We ran DFT (PBEsol) on Mn2Al (Fmmm) and found that its a is 3.899 angstrom, its unit cell dimension b is 3.900 angstrom, its length of lattice vector c is 8.847 angstrom, its density ρ is 6.758 g cm⁻³, its average nearest-neighbor distance is 2.393 angstrom and its average bond length from Mn to its 8 closest atoms is 2.420 angstrom.
We ran mBEEF on TiGeO4 (I-4m2) and found that its cell volume per atom is 11.0 A^3/atom.
When Al2B2PAs3 (Cm) is calculated with HSE06 hybrid DFT, the calculated energy band gap is 1.16 eV.
We ran PET-OMat-S (machine-learned potential) on CaNiSn (P4/nmm) (fixed CaNiGe cell) and found that its lowest optical phonon frequency at Γ (imaginary shown as negative) is 54.24 cm⁻¹.